Computed values

SnGeSi$_4$O$_{12}$ (C2, #5) by MACE-MPA-0 (machine-learned potential) → S-wave velocity of the polycrystalline material 4.111 km s⁻¹, Debye temperature from elastic constants 593.3 K
ordered Si$_{0.75}$Ge$_{0.25}$SSe (P1, #1) by PET-OMAD-S+D3(BJ) (machine-learned potential) → S-wave velocity of the polycrystalline material 2.198 km s⁻¹, Debye temperature from elastic constants 258.1 K
RuAl$_3$Sc$_4$ (Im$\bar{3}$m, #229) by DFT-PBEsol → S-wave velocity of the polycrystalline material 3.760 km s⁻¹, Debye temperature from elastic constants 474.5 K
MgCdSnGeO6 (R3) by DFT-PBEsol → S-wave velocity of the polycrystalline material 3.689 km s⁻¹, Debye temperature from elastic constants 550.9 K
InScO$_3$ (R3c, #161) by MACE-MPA-0 (machine-learned potential) → S-wave velocity of the polycrystalline material 3.614 km s⁻¹, Debye temperature from elastic constants 516.6 K
ordered MgHf$_{0.5}$Zr$_{0.5}$TiO$_5$ (Cm, #8) by MACE-MPA-0+D3(BJ) (machine-learned potential) → S-wave velocity of the polycrystalline material 3.654 km s⁻¹, Debye temperature from elastic constants 523.9 K
Mg8ZnCdO10 (C2/m) by MACE-MPA-0 (machine-learned potential) → S-wave velocity of the polycrystalline material 4.597 km s⁻¹, Debye temperature from elastic constants 701.3 K
ordered Ba$_{0.25}$Sr$_{0.75}$S (Pm$\bar{3}$m, #221) by PET-OMAD-S (machine-learned potential) → S-wave velocity of the polycrystalline material 2.756 km s⁻¹, Debye temperature from elastic constants 299.6 K
LiGeSiN$_3$ (Cm, #8) by DFT-PBE → S-wave velocity of the polycrystalline material 5.098 km s⁻¹, Debye temperature from elastic constants 762.2 K
Cd$_4$SO$_3$ (P$\bar{4}$3m, #215) by SevenNet-l3i5 (machine-learned potential) → S-wave velocity of the polycrystalline material 1.723 km s⁻¹, Debye temperature from elastic constants 217.5 K
ordered Li$_2$Zn$_{0.5}$Cd$_{0.5}$Cl$_4$ (F$\bar{4}$3m, #216) by SevenNet-l3i5 (machine-learned potential) → S-wave velocity of the polycrystalline material 2.041 km s⁻¹, Debye temperature from elastic constants 244.8 K
MgNa$_2$SeS (I2$_1$2$_1$2$_1$, #24) by DFT-PBEsol → S-wave velocity of the polycrystalline material 2.215 km s⁻¹, Debye temperature from elastic constants 248.7 K